Simulation summary

We ran optB88-vdW//rev-vdW-DF2 on the BNB adsorbate on Ru(101̄5) (remark: the same calculation in rev-vdW-DF2 missed its lab check) and found that its formation energy (gas-phase references: BH₃, NH₃, H₂) is -3.62 eV. When the Mo(PF₂)(PF₃) adsorbate on Mo(110) is calculated with RPBE//rev-vdW-DF2 (remark: the same calculation in rev-vdW-DF2 missed its lab check; some starts fell apart, so it may be short-lived), the ΔEf [Mo(s), HF(g), PH₃(g), H₂(g) reference] is -3.06 eV.